compound & space group & functional & remark & formation energy referenced to the Fm-3m phases of SnSe and CaSe [meV/atom] \\
\hline
tetragonal CaSnSe$_{2}$ & P4/mmm & MS2 & doubtful & -11.41 \\